[r²SCAN] cerium disulfide in P4/nmm, (100)-oriented surface, 12.0 Å thick: electron affinity (EA) = 6.3 eV
[HLE16] Ga2SnTe in I-42d, (110) surface, 13.1 Å film: electron affinity (EA) = 4.7 eV